First-principles data

formula, space group, functional, electronic DOS in a window of about ±0.4 eV centered on the Fermi energy [states/eV per atom]
Ti3Ir3SiGe2, P-62m, DFT-PBEsol, 0.695